Relaxed structures from a DFT study of atomic Ta adsorbed on Al-terminated Al3Ta(110) precovered with 9.3 C per nm²

They can include metastable forms and reference structures, such as a clean host or a free molecule. Learned potentials proposed many of the starting structures, and made any amorphous part.

A slab (Al66C13Ta19), relaxed in rev-vdW-DF2 with the first 48 atoms held:
98
Lattice="10.8783 0 0 -2.7196 12.8247 0 0 0 22.5" pbc="T T F"
Al 1.36 2.138 6
Al 4.079 2.138 6
Al 6.799 2.138 6
Al 9.518 2.138 6
Al -1.36 6.412 6
Al 1.36 6.412 6
Al 4.079 6.412 6
Al 6.799 6.412 6
Al -1.36 10.687 6
Al 1.36 10.687 6
Al 4.079 10.687 6
Al 6.799 10.687 6
Al 0 0 7.36
Ta 2.72 0 7.36
Al 5.439 0 7.36
Ta 8.159 0 7.36
Ta 0 4.275 7.36
Al 2.72 4.275 7.36
Ta 5.439 4.275 7.36
Al 8.159 4.275 7.36
Al 0 8.55 7.36
Ta 2.72 8.55 7.36
Al 5.439 8.55 7.36
Ta 8.159 8.55 7.36
Al 1.36 2.138 8.72
Al 4.079 2.138 8.72
Al 6.799 2.138 8.72
Al 9.518 2.138 8.72
Al -1.36 6.412 8.72
Al 1.36 6.412 8.72
Al 4.079 6.412 8.72
Al 6.799 6.412 8.72
Al -1.36 10.687 8.72
Al 1.36 10.687 8.72
Al 4.079 10.687 8.72
Al 6.799 10.687 8.72
Ta 0 0 10.079
Al 2.72 0 10.079
Ta 5.439 0 10.079
Al 8.159 0 10.079
Al 0 4.275 10.079
Ta 2.72 4.275 10.079
Al 5.439 4.275 10.079
Ta 8.159 4.275 10.079
Ta 0 8.55 10.079
Al 2.72 8.55 10.079
Ta 5.439 8.55 10.079
Al 8.159 8.55 10.079
Al 1.236 2.111 11.274
Al 9.464 2.052 11.337
Al 4.1 2.178 11.274
Al 6.764 2.174 11.306
Al 4.102 10.741 11.272
Al 4.236 6.371 11.447
Al 6.916 6.412 11.364
Al 1.441 6.349 11.49
Al -1.329 10.712 11.503
Al -1.217 6.315 11.57
Al 6.777 10.615 11.591
Al 1.414 10.829 11.629
Ta 2.608 0.366 12.732
Al 2.663 3.834 12.679
Ta 7.875 0.06 12.785
Ta -0.099 3.927 12.787
Al 8.079 3.969 12.781
Ta 8.412 8.403 12.792
Ta 5.387 4.175 12.912
Al 0.565 8.621 12.931
Al 0.028 0.277 13.125
Ta 3.514 8.76 13.103
C 4.925 10.608 13.144
Al 5.352 0.859 13.23
C 2.079 7.152 13.322
C 7.035 2.108 13.376
C 1.39 2.168 13.432
C 1.815 10.168 13.643
C -1.049 7.385 13.777
Al 6.336 6.709 13.888
Al 0.611 6.268 14.179
Al 6.07 9.273 14.184
C 9.356 0.22 14.28
Al 3.614 6.206 14.264
Al 8.469 10.525 14.32
Al 3.394 11.327 14.33
Al 9.053 2.145 14.414
C 3.614 4.173 14.433
C 7.127 4.962 14.356
C 4.752 7.802 14.443
C -1.212 12.031 14.413
Al 9.032 5.585 14.533
C 3.93 0.606 14.57
Al 0.678 11.457 14.623
Ta 1.609 3.544 15.035
C -0.112 4.657 15.002
Al 6.819 3.181 15.263
Al 2.02 0.897 15.379
Al 4.362 2.468 15.361
Al 5.767 11.651 15.364

A slab (Al66C13Ta19), relaxed in rev-vdW-DF2 with the first 48 atoms held:
98
Lattice="10.8783 0 0 -2.7196 12.8247 0 0 0 22.5" pbc="T T F"
Al 1.36 2.138 6
Al 4.079 2.138 6
Al 6.799 2.138 6
Al 9.518 2.138 6
Al -1.36 6.412 6
Al 1.36 6.412 6
Al 4.079 6.412 6
Al 6.799 6.412 6
Al -1.36 10.687 6
Al 1.36 10.687 6
Al 4.079 10.687 6
Al 6.799 10.687 6
Al 0 0 7.36
Ta 2.72 0 7.36
Al 5.439 0 7.36
Ta 8.159 0 7.36
Ta 0 4.275 7.36
Al 2.72 4.275 7.36
Ta 5.439 4.275 7.36
Al 8.159 4.275 7.36
Al 0 8.55 7.36
Ta 2.72 8.55 7.36
Al 5.439 8.55 7.36
Ta 8.159 8.55 7.36
Al 1.36 2.138 8.72
Al 4.079 2.138 8.72
Al 6.799 2.138 8.72
Al 9.518 2.138 8.72
Al -1.36 6.412 8.72
Al 1.36 6.412 8.72
Al 4.079 6.412 8.72
Al 6.799 6.412 8.72
Al -1.36 10.687 8.72
Al 1.36 10.687 8.72
Al 4.079 10.687 8.72
Al 6.799 10.687 8.72
Ta 0 0 10.079
Al 2.72 0 10.079
Ta 5.439 0 10.079
Al 8.159 0 10.079
Al 0 4.275 10.079
Ta 2.72 4.275 10.079
Al 5.439 4.275 10.079
Ta 8.159 4.275 10.079
Ta 0 8.55 10.079
Al 2.72 8.55 10.079
Ta 5.439 8.55 10.079
Al 8.159 8.55 10.079
Al 1.305 2.138 11.235
Al 4.087 10.719 11.249
Al 9.446 2.082 11.273
Al 4.107 2.171 11.302
Al 6.768 2.171 11.322
Al 6.931 6.434 11.39
Al 1.426 6.353 11.485
Al 4.241 6.375 11.458
Al -1.356 10.737 11.531
Al -1.235 6.337 11.593
Al 6.774 10.61 11.557
Al 1.389 10.81 11.609
Al 2.672 3.862 12.684
Ta 5.173 12.817 12.737
Ta 2.579 0.332 12.802
Ta -0.099 3.884 12.807
Al 8.095 3.918 12.814
Ta 8.391 8.46 12.841
Al -0.052 0.585 12.909
Ta 5.393 4.23 12.89
Al 0.57 8.627 12.942
Ta 3.543 8.746 13.116
C 4.9 10.546 13.109
Al 5.39 0.871 13.217
C 2.083 7.134 13.311
C 7.176 1.986 13.402
C 1.402 2.15 13.398
C 1.82 10.157 13.63
C -1.044 7.472 13.823
Al 6.364 6.714 13.926
Al 3.633 6.184 14.232
Al 0.605 6.309 14.19
Al 6.056 9.278 14.236
Al 3.369 11.348 14.216
C 6.779 12.788 14.21
Al 8.091 11.056 14.268
C 7.148 4.932 14.358
Al 9.048 1.95 14.458
C 3.566 4.163 14.474
Al 9.049 5.609 14.498
C 4.752 7.784 14.467
C -1.107 11.968 14.519
C 3.987 0.577 14.562
Al 0.73 11.41 14.711
Ta 1.608 3.492 15.045
C -0.072 4.678 14.964
Al 6.84 3.137 15.246
Al 4.383 2.454 15.312
Al 5.626 11.709 15.443
Al 2.084 0.839 15.466

A slab (Al66C13Ta19), relaxed in rev-vdW-DF2 with the first 48 atoms held:
98
Lattice="10.8783 0 0 -2.7196 12.8247 0 0 0 22.5" pbc="T T F"
Al 1.36 2.138 6
Al 4.079 2.138 6
Al 6.799 2.138 6
Al 9.518 2.138 6
Al -1.36 6.412 6
Al 1.36 6.412 6
Al 4.079 6.412 6
Al 6.799 6.412 6
Al -1.36 10.687 6
Al 1.36 10.687 6
Al 4.079 10.687 6
Al 6.799 10.687 6
Al 0 0 7.36
Ta 2.72 0 7.36
Al 5.439 0 7.36
Ta 8.159 0 7.36
Ta 0 4.275 7.36
Al 2.72 4.275 7.36
Ta 5.439 4.275 7.36
Al 8.159 4.275 7.36
Al 0 8.55 7.36
Ta 2.72 8.55 7.36
Al 5.439 8.55 7.36
Ta 8.159 8.55 7.36
Al 1.36 2.138 8.72
Al 4.079 2.138 8.72
Al 6.799 2.138 8.72
Al 9.518 2.138 8.72
Al -1.36 6.412 8.72
Al 1.36 6.412 8.72
Al 4.079 6.412 8.72
Al 6.799 6.412 8.72
Al -1.36 10.687 8.72
Al 1.36 10.687 8.72
Al 4.079 10.687 8.72
Al 6.799 10.687 8.72
Ta 0 0 10.079
Al 2.72 0 10.079
Ta 5.439 0 10.079
Al 8.159 0 10.079
Al 0 4.275 10.079
Ta 2.72 4.275 10.079
Al 5.439 4.275 10.079
Ta 8.159 4.275 10.079
Ta 0 8.55 10.079
Al 2.72 8.55 10.079
Ta 5.439 8.55 10.079
Al 8.159 8.55 10.079
Al 9.624 2.122 11.221
Al 6.699 2.176 11.211
Al 1.431 2.146 11.381
Al 4.026 2.194 11.38
Al 1.255 6.424 11.353
Al 6.829 6.364 11.434
Al 4.208 6.452 11.397
Al -1.283 10.672 11.444
Al 4.135 10.835 11.516
Al 9.516 6.273 11.601
Al 6.89 10.678 11.562
Al 1.365 10.677 11.661
Ta 2.671 0.177 12.661
Ta 0.081 3.975 12.675
Al 8.206 3.682 12.772
Ta 5.488 4.121 12.84
Al 2.731 4.849 12.793
Ta 8.189 8.365 12.773
Ta 8.094 0.578 12.914
Al -0.02 8.671 13.038
Al 5.423 0.377 13.099
Al 5.399 8.706 13.061
Al 0.085 0.189 13.243
C 6.685 2.107 13.246
Ta 2.667 7.872 13.22
C 4.189 11.782 13.39
C 1.213 2.105 13.57
C 6.862 10.051 13.619
C 1.515 9.815 13.737
C -1.292 7.158 13.815
Al 0.5 6.199 14.102
C 3.879 3.879 14.176
Al 6.398 6.433 14.16
Al -2.17 10.425 14.204
C 7.265 4.628 14.303
Al 3.403 10.24 14.307
C 3.984 0.425 14.444
C 9.394 0.499 14.513
C 2.382 6.317 14.525
C -1.214 12.024 14.515
Al 9.031 5.368 14.596
Al 0.674 11.349 14.636
Al 10.267 2.284 14.739
Al 5.876 11.412 14.675
Ta 1.855 3.742 14.981
C -0.215 4.324 14.968
Al 6.819 2.901 15.148
Al 4.162 5.754 15.148
Al 2.082 0.971 15.217
Al 4.381 2.217 15.213

A slab (Al66C13Ta19), relaxed in rev-vdW-DF2 with the first 48 atoms held:
98
Lattice="10.8783 0 0 -2.7196 12.8247 0 0 0 22.5" pbc="T T F"
Al 1.36 2.138 6
Al 4.079 2.138 6
Al 6.799 2.138 6
Al 9.518 2.138 6
Al -1.36 6.412 6
Al 1.36 6.412 6
Al 4.079 6.412 6
Al 6.799 6.412 6
Al -1.36 10.687 6
Al 1.36 10.687 6
Al 4.079 10.687 6
Al 6.799 10.687 6
Al 0 0 7.36
Ta 2.72 0 7.36
Al 5.439 0 7.36
Ta 8.159 0 7.36
Ta 0 4.275 7.36
Al 2.72 4.275 7.36
Ta 5.439 4.275 7.36
Al 8.159 4.275 7.36
Al 0 8.55 7.36
Ta 2.72 8.55 7.36
Al 5.439 8.55 7.36
Ta 8.159 8.55 7.36
Al 1.36 2.138 8.72
Al 4.079 2.138 8.72
Al 6.799 2.138 8.72
Al 9.518 2.138 8.72
Al -1.36 6.412 8.72
Al 1.36 6.412 8.72
Al 4.079 6.412 8.72
Al 6.799 6.412 8.72
Al -1.36 10.687 8.72
Al 1.36 10.687 8.72
Al 4.079 10.687 8.72
Al 6.799 10.687 8.72
Ta 0 0 10.079
Al 2.72 0 10.079
Ta 5.439 0 10.079
Al 8.159 0 10.079
Al 0 4.275 10.079
Ta 2.72 4.275 10.079
Al 5.439 4.275 10.079
Ta 8.159 4.275 10.079
Ta 0 8.55 10.079
Al 2.72 8.55 10.079
Ta 5.439 8.55 10.079
Al 8.159 8.55 10.079
Al 4.02 2.168 11.248
Al 1.214 2.112 11.303
Al 9.474 2.071 11.342
Al 6.737 2.173 11.27
Al 4.219 6.376 11.42
Al 6.888 6.385 11.395
Al 4.2 10.716 11.382
Al -1.254 6.317 11.54
Al 1.41 6.372 11.489
Al 6.878 10.629 11.514
Al -1.282 10.658 11.517
Al 1.416 10.776 11.611
Ta 2.533 0.325 12.695
Al 2.628 3.85 12.68
Ta -0.054 4.035 12.677
Ta 7.831 0.159 12.842
Ta 8.391 8.357 12.798
Al 8.1 3.768 12.868
Ta 5.36 4.143 12.861
Al 10.788 0.002 13.027
Al 0.382 8.585 12.986
Ta 3.278 8.619 13.084
Al 5.231 0.944 13.183
C 6.802 2.206 13.328
C 1.907 7.172 13.323
C 1.286 2.226 13.521
C 4.914 10.815 13.514
C 1.667 10.121 13.674
C -1.121 7.213 13.831
Al 6.23 6.586 13.921
Al 5.966 9.148 13.88
Al 3.136 11.413 14.026
C 9.292 0.584 14.255
C 3.749 4.14 14.307
Al 0.589 6.135 14.338
C 7.092 4.851 14.375
C 4.619 7.716 14.365
Al 8.515 10.381 14.418
C -1.358 12.062 14.372
Al 3.325 6.186 14.537
C 3.848 0.552 14.551
Al 10.167 2.315 14.603
Al 8.934 5.508 14.578
Al 0.513 11.432 14.619
C -0.358 4.355 14.974
Ta 1.693 3.752 15.096
Al 6.109 11.647 15.093
Al 1.9 1.006 15.236
Al 6.709 3.061 15.174
Al 4.216 2.402 15.436

A slab (Al66C13Ta18), relaxed in rev-vdW-DF2 with the first 48 atoms held:
97
Lattice="10.8783 0 0 -2.7196 12.8247 0 0 0 22.5" pbc="T T F"
Al 1.36 2.138 6
Al 4.079 2.138 6
Al 6.799 2.138 6
Al 9.518 2.138 6
Al -1.36 6.412 6
Al 1.36 6.412 6
Al 4.079 6.412 6
Al 6.799 6.412 6
Al -1.36 10.687 6
Al 1.36 10.687 6
Al 4.079 10.687 6
Al 6.799 10.687 6
Al 0 0 7.36
Ta 2.72 0 7.36
Al 5.439 0 7.36
Ta 8.159 0 7.36
Ta 0 4.275 7.36
Al 2.72 4.275 7.36
Ta 5.439 4.275 7.36
Al 8.159 4.275 7.36
Al 0 8.55 7.36
Ta 2.72 8.55 7.36
Al 5.439 8.55 7.36
Ta 8.159 8.55 7.36
Al 1.36 2.138 8.72
Al 4.079 2.138 8.72
Al 6.799 2.138 8.72
Al 9.518 2.138 8.72
Al -1.36 6.412 8.72
Al 1.36 6.412 8.72
Al 4.079 6.412 8.72
Al 6.799 6.412 8.72
Al -1.36 10.687 8.72
Al 1.36 10.687 8.72
Al 4.079 10.687 8.72
Al 6.799 10.687 8.72
Ta 0 0 10.079
Al 2.72 0 10.079
Ta 5.439 0 10.079
Al 8.159 0 10.079
Al 0 4.275 10.079
Ta 2.72 4.275 10.079
Al 5.439 4.275 10.079
Ta 8.159 4.275 10.079
Ta 0 8.55 10.079
Al 2.72 8.55 10.079
Ta 5.439 8.55 10.079
Al 8.159 8.55 10.079
Al 1.311 2.096 11.24
Al 9.559 2.136 11.226
Al 6.697 2.192 11.224
Al 4.08 2.163 11.281
Al 4.174 6.359 11.42
Al 6.857 6.383 11.394
Al -1.317 10.661 11.421
Al 6.878 10.715 11.545
Al 1.433 6.226 11.635
Al -1.276 6.343 11.577
Al 1.368 10.774 11.618
Al 4.09 10.924 11.603
Ta 2.64 0.337 12.696
Ta 0.004 3.962 12.69
Al 8.158 3.71 12.775
Ta 5.452 4.141 12.836
Ta 2.695 8.437 12.752
Ta 8.153 8.407 12.756
Ta 8.089 0.629 12.956
Al 2.632 3.536 13.045
Al -0.052 8.735 13.11
Al 5.402 8.858 13.057
Al 0.042 0.201 13.165
Al 5.388 0.499 13.201
C 6.668 2.193 13.29
C 1.24 2.035 13.384
C 4.156 11.915 13.482
C 6.865 10.149 13.612
C 1.497 9.993 13.681
C 2.101 6.866 13.848
C -1.233 7.165 13.771
Al 6.325 6.545 14.05
C 7.16 4.744 14.235
Al -2.162 10.45 14.216
Al 0.434 6.058 14.27
C 3.99 4.06 14.351
Al 3.828 6.034 14.361
C -1.209 12.071 14.415
C 9.434 0.603 14.501
Al 3.4 10.393 14.456
C 3.937 0.595 14.566
Al 8.887 5.506 14.574
C -0.461 4.272 14.745
Al 0.687 11.494 14.664
Al 5.895 11.504 14.739
Al -0.3 2.281 14.927
Al 6.858 3.019 15.169
Al 1.998 1.001 15.256
Al 4.418 2.375 15.292
